Calculated properties

At the a mean-field microkinetic model on rev-vdW-DF2 (worse than guessing on published processes) level, thermal ALD of CoSi2 on Si-terminated CoSi2(111) from Co(CO)3(NO), then SiCl4, then H2 (doses: 10 Pa for 2 s then 100 Pa for 10 s then 100 Pa for 10 s, with 5 s purges) (remark: this model missed its lab check; the model has no sink for the precursor's carbon, so any that stays limits growth; self-limited growth, off the film's composition; not yet steady) shows a net Co growth per cycle at 400 °C of 0.38 atoms/nm² and a net Si growth per cycle at 400 °C of 0.031 atoms/nm². According to a mean-field microkinetic model on optB88-vdW//rev-vdW-DF2 (worse than guessing on published processes), the thermal ALD cycle CoCl₂ → purge → SiH₃Cl → purge for CoSi on the Co/Si-terminated (100) surface of CoSi (doses: 10 Pa for 2 s then 100 Pa for 10 s, with 5 s purges) (remark: this model missed its lab check; growth from the precursor alone may be false; some by-products' volatility is assumed; no growth of CoSi; that may be false, as this functional puts deposition too far uphill) has a net Co growth per cycle at 100 °C of 0.00 atoms/nm² and a net Si growth per cycle at 100 °C of 0.0097 atoms/nm².